GGA-PBEsol predicts that tetragonal SrNi2Si2 (I4/mmm) (under biaxial strain of -1.2% in the (001) plane) (remark: without LO-TO splitting) has a top zone-centre optical mode of 361 cm^-1.

HSE06+D3(BJ) predicts that monoclinic BiRhCl6 (C2) has a calculated energy band gap of 2.7 eV.

HSE12 gives trigonal RbKCd2As2 (P-3m1) a calculated direct gap Eg,dir of 0.728 eV.

GGA-PBEsol gives ScTi2Nb3Mo3Ga3 (Cmm2) (remark: doubtful: it relaxed to a cell whose proportions differ from the given one's by over 8%) a formation energy per atom of -0.3 eV/atom.

GGA-PBEsol predicts that triclinic ZnTaVO6 (P1) has a formation energy per atom of -2.3 eV/atom.

RPA@r2SCAN gives rhombohedral Ga5N4 (R-3m) a formation energy per atom of -0.1 eV/atom.

PET-OMat-S+D3(BJ) (machine-learned potential) gives rhombohedral Cd4Zn3S5Te2 (R3m) (under biaxial strain of +1% in the (0001) plane) a lowest zone-centre optic mode frequency (negative when imaginary) of 16.40 cm^-1.

DFT-LDA predicts that orthorhombic V3Co6ZnGa2 (Immm) has a calculated energy band gap of 0.0 eV.

GGA-PBEsol predicts that tetragonal La2Zn2PSbO2 (P4mm) (uniaxial [100] strain of -1.5%) has an energy relative to the unstrained structure of 1.770 meV per atom and a uniaxial stress σ (positive in tension) of -2.095 GPa.

r2SCAN meta-GGA predicts that 2H-YCuO2 (+1.6% axial strain along [0001] at fixed cross-section) has a mean nearest-neighbour distance of 1.944 Å, a d_min(Cu–first shell) of 1.827 Å and a longest Cu–X distance (X = first-shell neighbor) of 1.827 Å.

BEEF-vdW gives tetragonal PdIn6 (P4/mmm) an electronic density of states near the Fermi level (within about 0.2 eV) of 0.523 states/eV per atom.

rVV10 predicts that trigonal ZrTi2SSe5 (P3m1) has an electronic density of states near the Fermi level (within about 0.2 eV) of 0.266 states/eV per atom, a Voigt–Reuss–Hill shear modulus of 22.86 GPa, an isotropic Young's modulus in the Voigt–Reuss–Hill (VRH) scheme of 56.82 GPa, an elastic stiffness c11 of 106.6 GPa, an elastic stiffness c12 of 25.40 GPa and an elastic stiffness c13 of 14.08 GPa.

HSE06 hybrid DFT predicts that monoclinic CaPbC4N4S4 (C2) has a mass density of 3.038 g/cc, a mean nearest-neighbour distance of 1.505 Å, a length of lattice vector a of 10.04 Å, a unit-cell parameter b of 6.433 Å, a unit-cell edge length c of 8.120 Å and a β (conventional cell) of 89.91 deg.

r2SCAN meta-GGA predicts that Si2Ge3 (C2/m) (remark: without LO-TO splitting) has a top zone-centre optical mode of 484 cm^-1.

r2SCAN meta-GGA predicts that tetragonal CaPt3P (P4mm) has a volume of 17 Å3/atom.

AM05 gives rhombohedral TiAlO3 (R-3) (under biaxial strain of +1% in the (0001) plane) an electronic density of states near the Fermi level (within about 0.2 eV) of 0.409 states/eV per atom, a spin polarization ratio near the Fermi energy of 97.75 % and a maximum site-projected spin moment of 0.865 μB.

r2SCAN meta-GGA gives tetragonal CaPdAl6 (P4/mmm) an electrical resistivity at 300 K of 12 μΩ-cm.

GGA-PBEsol predicts that tetragonal Au2AgZn (P4/mmm) has an electronic density of states near the Fermi level (within about 0.2 eV) of 0.272 states/eV per atom and a mean magnitude of the group velocity on the Fermi surface of 10.46 10⁵ m/s.

HSE06 hybrid DFT gives ScAlN2 (R3m) a calculated energy band gap of 4.2 eV.

GGA-PBEsol predicts that trigonal MgHgSeTe (P3m1) has a lowest zone-centre optic mode frequency (negative when imaginary) of 18.14 cm^-1.

r2SCAN meta-GGA gives Y4PAsBi2 (P2/m) a lowest zone-centre optic mode frequency (negative when imaginary) of 67.09 cm^-1.

r2SCAN meta-GGA gives hexagonal Ca2Cu2AsSb (P-6m2) ((10-10) biaxial strain, ε∥ = +2.4%, ε⊥ = 0) a lowest zone-centre optic mode frequency (negative when imaginary) of 64.59 cm^-1.

GGA-PBEsol gives orthorhombic TaZr3CN3 (Pmm2) (using the HfZr3CN3 cell parameters) an electron-phonon coupling constant λ of 0.998 and an average distance an electron travels between collisions at room temperature of 3.632 nm.

PET-OMAD-S (machine-learned potential) predicts that MgPb3Sn2Te6 (C2/m) (at 2 GPa) has a volume of 30 Å3/atom.

GGA-PBEsol gives orthorhombic ScInN2 (Amm2) a bulk modulus K of 194 GPa.

GGA-PBEsol gives Hf2Pt2TlSb (I-42d) (on the lattice of Hf2Pt2AlSb) a calculated energy band gap of 0.8 eV.

r2SCAN+SOC gives Hf5Sc3In (Fmm2) a calculated energy band gap of 0.0 eV.

HSE06 hybrid DFT predicts that LaAgSi (I41md) has a lowest zone-centre optic mode frequency (negative when imaginary) of 63.19 cm^-1.

LAK gives orthorhombic Ru2ZnAl3 (Cmmm) (remark: doubtful: it includes the strain energy of another functional's geometry) a formation energy per atom of -0.6 eV/atom.

GGA-PBEsol predicts that orthorhombic Be2Cd3STe4 (Imm2) (under 4 GPa pressure) (remark: without LO-TO splitting) has a top zone-centre optical mode of 579 cm^-1.

r2SCAN+rVV10 gives orthorhombic ZrV2CN2 (Imm2) a volume of 10 Å3/atom.

GGA-PBEsol gives rhombohedral Pb4SnSe2Te3 (R3m) an elastic stiffness c33 of 69.56 GPa, an elastic stiffness c44 of 47.24 GPa, a VRH Poisson's ratio of 0.251, an isotropic aggregate VP of 3.300 km s⁻¹, an isotropic aggregate VS of 1.902 km s⁻¹ and an elastic Debye temperature θD of 200.4 K.